- Pt3Se8 in R-3: r2SCAN volume 21.0 Å³/atom
- monoclinic Pb₂Sn₂S₃Se in Pm: PET-OMat-S (machine-learned potential) B0 36 GPa
- tetragonal LiAgMoO₄ in I-4: PBEsol lowest ω_opt(Γ) (< 0 if imaginary) 67.40 cm⁻¹, one-third of the trace of the high-frequency dielectric tensor 3.673, long-wavelength index of refraction (isotropic average) 1.917, refractive index difference ne − no 0.142
- Ag2H6N2IBr in Pm: r2SCAN calculated minimum vertical band gap 2.651 eV
- Hf4Nb4ZnIn in Cmmm: PBEsol volume 19.0 Å³/atom
- rhombohedral Y₂PdZnO₆ in R-3: PBEsol C13 75.55 GPa, C33 106.5 GPa, C44 33.28 GPa, Poisson's ratio from the Hill-averaged bulk and shear moduli 0.341, polycrystalline P-wave velocity 5.213 km s⁻¹, isotropic aggregate VS 2.558 km s⁻¹
- In2Se5S in P1, +1% uniaxial strain along [001]: r2SCAN+D3(BJ) unit-cell edge length a 4.034 angstrom, unit-cell parameter b 6.904 angstrom, lattice constant c 8.996 angstrom, theoretical density 4.839 g/cc, average nearest-neighbor distance 2.432 angstrom, distance from indium to the closest atom in its first coordination shell 2.483 angstrom
- Au4In2Sn3BiSb2 in I-42m: PBEsol ΔHf -0.11 eV/atom